{"compound": "ordered SrIn₁.₅Al₀.₅", "space_group": "P3m1", "method": "DFT-r2SCAN", "plasma frequency ωp [eV]": 1.48, "root-mean-square Fermi velocity [×10⁵ m/s]": 4.94, "figure of merit ρ0λ [×10⁻¹⁶ Ω m²]": 117, "minimum plasma energy ħω_p [eV]": 1.05, "maximum plasma frequency [eV]": 1.66, "resistivity–mean free path product along the best axis [×10⁻¹⁶ Ω m²]": 95.5}